DFT results

TiTcCoSn [F-43m] was studied in HSE06, where its computed minimum vertical band gap equals 0.774 eV.

ScSbO4 [P21/c] was studied in HISS, where its computed minimum vertical band gap equals 5.191 eV.